With PBEsol, we obtain for interstitial H in diamond cubic Si [Fd-3m] (charge +1) (remark: rough, as an atom is too loosely held to be harmonic; rough, as it relaxed to another structure than r2SCAN's; that move may be an artifact of one k-point; rough, as its distortion may be an artifact of one k-point) a k_stretch(H–Si) for the 2 nearest Si atoms of 6.6 eV/Å², a H–Si stretching force constant for the 3rd nearest Si atom of 0.8 eV/Å², a H–Si stretching force constant for the 4th nearest Si atom of 0.7 eV/Å² and a H–Si stretching force constant for the 5th nearest Si atom of 0.6 eV/Å².

With transition-state theory on rev-vdW-DF2 on r²SCAN+rVV10 geometries, we obtain for one Xe atom in Si4O5N2 (amorphous) (remark: not checked against measurements; a learned potential made the glass; uncertain by an order of magnitude or more; a real film may be far more permeable) a median log10 gas permeability over 5 cells (mol·m⁻¹·s⁻¹·Pa⁻¹, dilute limit, 25 °C) of -88.0, a median log10 gas permeability over 5 cells (mol·m⁻¹·s⁻¹·Pa⁻¹, dilute limit, 200 °C) of -60.8, a median log10 gas permeability over 5 cells (mol·m⁻¹·s⁻¹·Pa⁻¹, dilute limit, 400 °C) of -47.0 and a median log10 gas permeability over 5 cells (mol·m⁻¹·s⁻¹·Pa⁻¹, dilute limit, 900 °C) of -33.0.

Calculations on the Co_Si defect in 4H-CSi (4H polytype, charge -2, spin 3/2, on the hexagonal site of Si, about C3v symmetry, nucleus: Si with 4 C at 1.82 to 1.91 Å, 3.07 Å from the atom with the most spin, mean of 3 alike) with PBEsol on HSE06 geometries yield a N↑ − N↓ in the atom's Voronoi cell of 0.015 electrons.

With r²SCAN, we obtain for a Ga atom (bonded to 4 O; 3.99 Å from the defect) at interstitial H (charge -1; as H on metal; nearest metals Zn at 1.6 Å, Zn at 1.7 Å, Ga at 3.7 Å, In at 3.8 Å and Zn at 3.9 Å) in underdense amorphous InGaZnO4 of density 4.75 g/cm³ (remark: not checked against measurements; a learned potential made the glass; usually not the lowest form at this charge; includes a lasting rearrangement of the glass; without the cell's charged background, about 0.2 eV higher per unit of positive charge; with the core hole its sign may differ) an initial-state Ga 1s binding energy relative to the average for gallium in the defect-free film of 0.04 eV and an initial-state gallium 1s core-electron binding energy minus that of the same atom without the defect of -0.03 eV.

Calculations on the reaction Si-CH3 + NH3 → Si-NH2 + CH4 of one molecule with one Si-CH3 bond in amorphous hydrogenated silicon carbide (a-SiC:H) containing 42 at.% hydrogen (Si40C44H60 model) (at one 1.85 Å bond picked for a low transition state, with the attacked Si bonded to 4 C, and the leaving C to 3 H and 1 Si at angles of 105°, 111° and 116° to the bond, at the transition state) with r²SCAN+rVV10 (remark: the glass is a bond-switching model) yield a QTAIM charge of the attacked Si center of 2.76 e, a Bader charge of the leaving carbon of -0.41 e, a Bader charge of the molecule-derived N of -1.49 e and a Bader charge on the transferred H atom of 0.49 e.

Calculations on a free-standing 0.64 nm thick (001) film of TiSi2 [Fddd] (with a the shortest axis and c the longest, 3 atomic layers, with 5.1 O atoms/nm² adsorbed in an ordered layer on the top face, 300 K, current along [100]) with r²SCAN (remark: not checked against measurements) yield a ballistic conductance per unit width at E − E_F = -0.2 eV of 2.82 G₀/nm, a ballistic conductance per unit width at E − E_F = -0.1 eV of 2.56 G₀/nm, a ballistic conductance per unit width at E − E_F = +0.1 eV of 2.88 G₀/nm and a ballistic conductance per unit width at E − E_F = +0.2 eV of 3.63 G₀/nm.

Calculations on monoclinic ZrO2 (P21/c) alloyed with Ce at 6.25% of the metal sites (epitaxially strained to the (001) plane of the polar phase at -3% biaxial strain, in its own lowest-energy orientation, single Zr30Ce2O64 SQS) with r²SCAN+rVV10 (remark: not checked against measurements; the monoclinic phase is strongly distorted) yield a calculated VBM–CBM gap (counting any defect levels) of 2.77 eV.

Calculations on [Y(HO2)2(OH)(H2O)3](aq) (distorted dodecahedral, singlet, ligand bound by 2 O and 2 OH, protonated at coordinated O ×2; ligand, in any protonation state: peroxide) with ωB97M-V/SMD//B3LYP-D4 with no outer waters yield a lowest Wiberg bond order from Y to the ligand's O of 0.47, a highest Wiberg bond order from Y to the ligand's O of 0.48, a Wiberg bond order from Y to the ligand's OH of 0.25, an Y-OH bond order (Wiberg) of 0.54, a minimum Y–water Wiberg bond order of 0.24 and a max. WBI(Y–OH2) of 0.29.